Computed values

formula & symmetry & method & result & observed \\
\hline
C16H18N2O3S & P-1, no. 2 & r2SCAN+rVV10 & conduction-band effective mass at 6° from [01−1] 2.8 mₑ; effective mass m_n* for electrons 10° away from the a axis 8.4 mₑ & - \\
Tl2SrO4 & Pnma & r2SCAN meta-GGA & effective electron mass in the a direction 0.17 mₑ; electron effective mass along b 0.18 mₑ; m_e* along c 0.21 mₑ & - \\
BaV(AsO4)2 & C2/m & r2SCAN+U & effective electron mass in the a direction 5.2 mₑ; electron effective mass along b 9.1 mₑ; electron effective mass perpendicular to the ab plane 48 mₑ & - \\
MgAl2Si6O16 & P1 & r2SCAN meta-GGA & conduction-band effective mass at 30° from [1−10] 0.54 mₑ; conduction-band effective mass at 20° from [111] 0.56 mₑ; conduction-band effective mass at 18° from [01−1] 0.58 mₑ & - \\
pyrophanite (manganese(II) titanate) & R-3, no. 148 & r2SCAN+U & conduction-band effective mass parallel to the ab plane 3.6 mₑ; m_e* along c 9.7 mₑ & - \\
ZnSbF5 & Cc, no. 9 & r2SCAN meta-GGA & electron effective mass along b 0.54 mₑ; effective mass of electrons at an angle of 12° to the normal of the (100) plane 0.95 mₑ; electron m* at 12° relative to the c axis 1.4 mₑ & - \\
C8H6N4 & P-1, no. 2 & r2SCAN+rVV10 & effective mass m_n* for electrons 2° away from the a axis 5.1 mₑ & - \\
Rb2LuScS4 & P-3m1, no. 164 & r2SCAN+rVV10 & conduction-band effective mass parallel to the ab plane 0.70 mₑ; m_e* along c 1.9 mₑ & - \\
NaTlBr4 & Cmcm, no. 63 & r2SCAN+rVV10 & m_e* along c 0.41 mₑ; effective electron mass in the a direction 0.63 mₑ; electron effective mass along b 0.87 mₑ & - \\
KScO2 & P63/mmc, no. 194 & r2SCAN meta-GGA & conduction-band effective mass parallel to the ab plane 0.89 mₑ; m_e* along c 0.95 mₑ & - \\
barium monoxide & P63/m, no. 176 & r2SCAN+rVV10 & conduction-band effective mass parallel to the ab plane 0.53 mₑ; m_e* along c 0.79 mₑ & BaO (phase not stated): electron mass 0.59 m_e (600 K, Hall mobility) \\
C15H16ClCuN3O2 & P-1, no. 2 & r2SCAN+rVV10 & electron m* at 6° relative to the c axis 42 mₑ & - \\
PaICl6 & P-1, no. 2 & r2SCAN+rVV10 & conduction-band effective mass at 5° from [1−10] 2.1 mₑ; electron m* at 2° relative to the c axis 28 mₑ & - \\
PbClF & Pnma & r2SCAN meta-GGA & electron effective mass along b 0.52 mₑ; effective electron mass in the a direction 0.57 mₑ; m_e* along c 1.6 mₑ & - \\
namansilite (NaMnSi2O6) & - & r2SCAN+U & effective mass m_n* for electrons 3° away from the a axis 1.1 mₑ; electron effective mass along b 1.6 mₑ; electron m* at 3° relative to the a–b plane normal 12 mₑ & - \\
SrSnOTe & Pnma, no. 62 & r2SCAN+rVV10 & electron effective mass along b 0.36 mₑ; effective electron mass in the a direction 0.45 mₑ; m_e* along c 3.7 mₑ & - \\
Ca3Cd3CoO8 & R-3m, no. 166 & r2SCAN+U & conduction-band effective mass parallel to the ab plane 1.5 mₑ; m_e* along c 1.8 mₑ & - \\
Cs3PrSm2Se6 & C2/m, no. 12 & r2SCAN+rVV10 & electron effective mass along b 0.44 mₑ; effective electron mass in the a direction 0.44 mₑ; electron effective mass perpendicular to the ab plane 0.60 mₑ & - \\
RbNbO(SO4)2 & Pnma, no. 62 & r2SCAN meta-GGA & electron effective mass along b 0.60 mₑ & - \\
CsZnH3 & P21/c, no. 14 & r2SCAN meta-GGA & electron effective mass along b 0.30 mₑ; electron m* at 6° relative to the c axis 0.77 mₑ; effective mass of electrons at an angle of 6° to the normal of the (100) plane 15 mₑ & - \\
Rb2BiSbO4 & C2 & r2SCAN meta-GGA & electron effective mass along b 0.63 mₑ; effective mass m_n* for electrons 9° away from the a axis 0.72 mₑ; electron m* at 9° relative to the a–b plane normal 1.9 mₑ & - \\
V5O9 & P1, no. 1 & r2SCAN+U & effective mass of electrons at an angle of 25° to the normal of the (100) plane 3.6 mₑ; conduction-band effective mass at 20° from [1−11] 5.5 mₑ; electron effective mass m_e* (16° off the b-axis) 17 mₑ & - \\
Ra2NpN3 & Cmme, no. 67 & r2SCAN meta-GGA & m_e* along c 1.9 mₑ; effective electron mass in the a direction 2.7 mₑ; electron effective mass along b 3.1 mₑ & - \\
LiGaCl4 & I-4 & r2SCAN+rVV10 & conduction-band effective mass parallel to the ab plane 0.65 mₑ; m_e* along c 0.76 mₑ & - \\
AgCuBr2 & Cm, no. 8 & r2SCAN+rVV10 & effective electron mass in the a direction 0.32 mₑ; electron effective mass along b 0.37 mₑ; electron effective mass perpendicular to the ab plane 0.48 mₑ & - \\
RbNa5Be8O11 & P-1 & r2SCAN meta-GGA & electron m* at 15° relative to the a–b plane normal 0.46 mₑ; electron effective mass along b 0.64 mₑ; effective mass of electrons at an angle of 24° to the normal of the (100) plane 0.68 mₑ & - \\
BaBeH4 & P42/nmc, no. 137 & r2SCAN meta-GGA & conduction-band effective mass parallel to the ab plane 0.51 mₑ; m_e* along c 0.45 mₑ & - \\
Ca2CrVO6 & P21/c, no. 14 & r2SCAN+U & electron effective mass along b 0.72 mₑ; effective electron mass in the a direction 0.89 mₑ & - \\
Rb3CmF8 & I4/mmm, no. 139 & r2SCAN meta-GGA & conduction-band effective mass parallel to the ab plane 17 mₑ; m_e* along c 17 mₑ & - \\
tetragonal CsPb2Br5 & I4/mcm & r2SCAN+rVV10 & conduction-band effective mass parallel to the ab plane 0.36 mₑ; m_e* along c 21 mₑ & - \\
IrCdTlH6 & P312 & r2SCAN meta-GGA & conduction-band effective mass parallel to the ab plane 0.46 mₑ; m_e* along c 0.44 mₑ & - \\
bismuth magnesium titanate & P21/c, no. 14 & r2SCAN meta-GGA & electron m* at 4° relative to the c axis 0.66 mₑ; electron effective mass along b 0.98 mₑ; effective mass of electrons at an angle of 4° to the normal of the (100) plane 1.5 mₑ & - \\